Calculated properties

formula; space group; case; theory; remark; result
tetragonal AlNaMg₂Se₄; #121; lattice fixed to that of Mg₂AgAlSe₄; MACE-MPA-0+D3(BJ) (machine-learned potential); -; "Hill-averaged shear modulus GH 10.70 GPa; aggregate Young's modulus Y (VRH) 30.04 GPa; C11 63.50 GPa; C12 46.55 GPa; C13 47.66 GPa; C33 58.19 GPa"
tetragonal PdSr₃La; #107; -; HSE03; -; "Hill-averaged shear modulus GH 10.63 GPa; aggregate Young's modulus Y (VRH) 26.47 GPa; C11 34.80 GPa; C12 11.96 GPa; C13 9.85 GPa; C33 25.14 GPa"
MgCd2SSe2; Imm2; -; DFT (PBEsol); -; "Hill-averaged shear modulus GH 15.93 GPa; aggregate Young's modulus Y (VRH) 43.47 GPa; νH 0.364; vL (polycrystal) 4.008 km s⁻¹; S-wave velocity of the polycrystalline material 1.853 km s⁻¹"
rhombohedral AlCu₂Eu; #166; -; HSE06 hybrid DFT; doubtful: differences from other cells or methods may come from unequal k-meshes, smearings or other settings; "Hill-averaged shear modulus GH 24.05 GPa; aggregate Young's modulus Y (VRH) 62.39 GPa; C11 118.0 GPa; C12 50.69 GPa; C44 14.07 GPa"
hexagonal In₂Cr₂C; #194; -; PET-OMat-S (machine-learned potential); -; "Hill-averaged shear modulus GH 47.66 GPa; aggregate Young's modulus Y (VRH) 122.6 GPa; C11 170.4 GPa; C12 66.27 GPa; C13 47.48 GPa; C33 199.0 GPa"
tetragonal PdIr₃La₂Si₄; #115; -; SevenNet-0 (machine-learned potential); -; "Hill-averaged shear modulus GH 28.21 GPa; aggregate Young's modulus Y (VRH) 79.50 GPa; C11 179.0 GPa; C12 111.7 GPa; C13 134.9 GPa; C33 209.7 GPa"
rhombohedral Sn₂Ni₂VY; #160; -; MACE-MPA-0 (machine-learned potential); -; "Hill-averaged shear modulus GH 36.10 GPa; aggregate Young's modulus Y (VRH) 95.74 GPa; C11 143.9 GPa; C12 64.07 GPa; C13 66.98 GPa; C33 141.9 GPa"
monoclinic AlLu₄SiNO₈; #14; -; DFT (PBEsol); -; "Hill-averaged shear modulus GH 67.57 GPa; aggregate Young's modulus Y (VRH) 176.3 GPa; νH 0.304; vL (polycrystal) 5.551 km s⁻¹; S-wave velocity of the polycrystalline material 2.943 km s⁻¹"